Computed values

CAM-B3LYP predicts that substitutional Ru on the Nb site (RuNb) in KNbO₃ in P4mm (1 out of 8) (remark: doubtful: differences from other cells or methods may come from unequal k-meshes, smearings or other settings) has a largest atomic spin magnetic moment of 1.685 Bohr magnetons.